Simulation summary

r2SCAN+rVV10 shifted to the HSE06 gap run on KLiZnCl₄ [P2₁/m, No. 11] finished: photon energy hν at the 1 per micron onset of direct absorption = 6.03 eV, theoretical absorption edge offset above E_g = 0.08 eV, photon energy hν at the 10 per micron onset of direct absorption = 6.72 eV, 589 nm absorption coefficient due to k-conserving transitions = 0.00 per μm, η_max of an ideal 0.5 μm thick solar cell (direct transitions only) = 0.0 %
r2SCAN+U shifted to the HSE06 gap run on Na₂V₃O₇ [P-3, No. 147] finished: photon energy hν at the 1 per micron onset of direct absorption = 3.82 eV, theoretical absorption edge offset above E_g = 0.10 eV, photon energy hν at the 10 per micron onset of direct absorption = 4.45 eV, 589 nm absorption coefficient due to k-conserving transitions = 0.00 per μm, η_max of an ideal 0.5 μm thick solar cell (direct transitions only) = 0.2 %
r2SCAN shifted to the HSE06 gap run on Na₃Ca₂AuO₆ [C2/m, No. 12] finished: photon energy hν at the 1 per micron onset of direct absorption = 3.55 eV, theoretical absorption edge offset above E_g = 0.26 eV, photon energy hν at the 10 per micron onset of direct absorption = 3.77 eV, 589 nm absorption coefficient due to k-conserving transitions = 0.00 per μm, η_max of an ideal 0.5 μm thick solar cell (direct transitions only) = 1.1 %
r2SCAN shifted to the HSE06 gap run on ordered Rb₁.₅Li₀.₅PuO₃ [C2/m, No. 12] finished: photon energy hν at the 1 per micron onset of direct absorption = 2.94 eV, theoretical absorption edge offset above E_g = 0.31 eV, photon energy hν at the 10 per micron onset of direct absorption = 3.13 eV, 589 nm absorption coefficient due to k-conserving transitions = 0.00 per μm, η_max of an ideal 0.5 μm thick solar cell (direct transitions only) = 5.3 %
r2SCAN shifted to the HSE06 gap run on KZn₂(BO₃)Cl₂ [R32, No. 155] finished: photon energy hν at the 1 per micron onset of direct absorption = 5.99 eV, theoretical absorption edge offset above E_g = 0.40 eV, photon energy hν at the 10 per micron onset of direct absorption = 6.64 eV, 589 nm absorption coefficient due to k-conserving transitions = 0.00 per μm, η_max of an ideal 0.5 μm thick solar cell (direct transitions only) = 0.0 %
r2SCAN shifted to the HSE06 gap run on RaLa₂PtO₅ [P4/mbm, No. 127] finished: photon energy hν at the 1 per micron onset of direct absorption = 4.03 eV, theoretical absorption edge offset above E_g = 0.30 eV, photon energy hν at the 10 per micron onset of direct absorption = 4.22 eV, 589 nm absorption coefficient due to k-conserving transitions = 0.00 per μm, η_max of an ideal 0.5 μm thick solar cell (direct transitions only) = 0.0 %
r2SCAN+rVV10 shifted to the HSE06 gap run on C₉H₁₂N₂O₃ [P-1, No. 2] finished: photon energy hν at the 1 per micron onset of direct absorption = 4.52 eV, theoretical absorption edge offset above E_g = 0.00 eV, photon energy hν at the 10 per micron onset of direct absorption = 4.55 eV, 589 nm absorption coefficient due to k-conserving transitions = 0.00 per μm, η_max of an ideal 0.5 μm thick solar cell (direct transitions only) = 0.0 %
r2SCAN shifted to the HSE06 gap run on Ce4ThO10 [I4/m] finished: photon energy hν at the 1 per micron onset of direct absorption = 3.59 eV, theoretical absorption edge offset above E_g = 0.07 eV, photon energy hν at the 10 per micron onset of direct absorption = 3.76 eV, 589 nm absorption coefficient due to k-conserving transitions = 0.00 per μm, η_max of an ideal 0.5 μm thick solar cell (direct transitions only) = 0.9 %
r2SCAN+rVV10 shifted to the HSE06 gap run on C₁₂H₁₆N₂O₂S [P-1, No. 2] finished: photon energy hν at the 1 per micron onset of direct absorption = 4.82 eV, theoretical absorption edge offset above E_g = 0.07 eV, photon energy hν at the 10 per micron onset of direct absorption = 4.85 eV, 589 nm absorption coefficient due to k-conserving transitions = 0.00 per μm, η_max of an ideal 0.5 μm thick solar cell (direct transitions only) = 0.0 %
r2SCAN+U shifted to the HSE06 gap run on YMnPaO₆ [P312, No. 149] finished: photon energy hν at the 1 per micron onset of direct absorption = 3.45 eV, theoretical absorption edge offset above E_g = 0.24 eV, photon energy hν at the 10 per micron onset of direct absorption = 3.60 eV, 589 nm absorption coefficient due to k-conserving transitions = 0.00 per μm, η_max of an ideal 0.5 μm thick solar cell (direct transitions only) = 1.6 %
r2SCAN shifted to the HSE06 gap run on HgWO₃F₂ [P2₁/m, No. 11] finished: photon energy hν at the 1 per micron onset of direct absorption = 5.23 eV, theoretical absorption edge offset above E_g = 0.40 eV, photon energy hν at the 10 per micron onset of direct absorption = 5.48 eV, 589 nm absorption coefficient due to k-conserving transitions = 0.00 per μm, η_max of an ideal 0.5 μm thick solar cell (direct transitions only) = 0.0 %
r2SCAN+U shifted to the HSE06 gap run on Mn₅Ti₃O₁₆ [Cm, No. 8] finished: photon energy hν at the 1 per micron onset of direct absorption = 3.38 eV, theoretical absorption edge offset above E_g = 0.10 eV, photon energy hν at the 10 per micron onset of direct absorption = 3.70 eV, 589 nm absorption coefficient due to k-conserving transitions = 0.00 per μm, η_max of an ideal 0.5 μm thick solar cell (direct transitions only) = 1.7 %
r2SCAN shifted to the HSE06 gap + spin-orbit coupling run on CsTlAg₂I₄ [I222, No. 23] finished: photon energy hν at the 1 per micron onset of direct absorption = 3.25 eV, theoretical absorption edge offset above E_g = 0.17 eV, photon energy hν at the 10 per micron onset of direct absorption = 3.50 eV, 589 nm absorption coefficient due to k-conserving transitions = 0.00 per μm, η_max of an ideal 0.5 μm thick solar cell (direct transitions only) = 2.8 %
r2SCAN shifted to the HSE06 gap + spin-orbit coupling run on BiAl(BO₃)₂ [C2, No. 5] finished: photon energy hν at the 1 per micron onset of direct absorption = 5.36 eV, theoretical absorption edge offset above E_g = 0.17 eV, photon energy hν at the 10 per micron onset of direct absorption = 5.46 eV, 589 nm absorption coefficient due to k-conserving transitions = 0.00 per μm, η_max of an ideal 0.5 μm thick solar cell (direct transitions only) = 0.0 %
r2SCAN+rVV10 shifted to the HSE06 gap run on LiTlNpCl₅ [C2/c, No. 15] finished: photon energy hν at the 1 per micron onset of direct absorption = 4.57 eV, theoretical absorption edge offset above E_g = 0.78 eV, photon energy hν at the 10 per micron onset of direct absorption = 5.21 eV, 589 nm absorption coefficient due to k-conserving transitions = 0.00 per μm, η_max of an ideal 0.5 μm thick solar cell (direct transitions only) = 0.0 %
r2SCAN+rVV10 shifted to the HSE06 gap run on CH3N2ORb [Pbca] finished: photon energy hν at the 1 per micron onset of direct absorption = 6.42 eV, theoretical absorption edge offset above E_g = 0.47 eV, photon energy hν at the 10 per micron onset of direct absorption = 6.80 eV, 589 nm absorption coefficient due to k-conserving transitions = 0.00 per μm, η_max of an ideal 0.5 μm thick solar cell (direct transitions only) = 0.0 %